compound; case; functional; remark; mean interatomic distance of bonded Mo–Al pairs linking added atoms and substrate [Å]
Al adatom on bcc Mo(100), one per surface cell; simulation cell covering 159 Å² of surface; r²SCAN; the bare face reconstructs in this cell; 2.70